Simulation summary

Calculations on Co2Ga2Y in I4/mmm with DFT (PBEsol) yield a lattice parameter a of 4.000 angstrom, a lattice parameter c of 9.729 angstrom, a D_calc of 7.386 g/cm³, an average nearest-neighbor distance of 2.471 angstrom and a minimum interatomic distance of 2.314 angstrom.

With DFT (r2SCAN), we obtain for substitutional Mo on the W site (Mo(W)) (next to 12 V and 2 W) in V13W3 in Amm2 (1 in 6) a lattice parameter a of 6.057 angstrom, a lattice constant b of 8.401 angstrom, a lattice parameter c of 8.646 angstrom, a mean distance between the dopant and its 14 nearest neighbours of 2.795 angstrom and a ΔV/V (per-atom volumes) of -0.146 %.

Calculations on Au substituting for Cu in Mg4CuO5 in I4/mmm (1 in 5) with DFT (r2SCAN) yield a lattice parameter a of 3.004 angstrom, a lattice parameter c of 21.06 angstrom, a mean distance between the dopant and its 6 nearest neighbours of 2.308 angstrom and a ΔV/V (per-atom volumes) of 2.240 %.

Calculations on substitutional Cd on the Sn site (Cd(Sn)) in NiSnZr4 in P4/mcc (1 in 4) with DFT (r2SCAN) yield a lattice parameter a of 6.713 angstrom, a lattice parameter c of 5.543 angstrom, a mean distance between the dopant and its 10 nearest neighbours of 2.984 angstrom and a ΔV/V (per-atom volumes) of -0.269 %.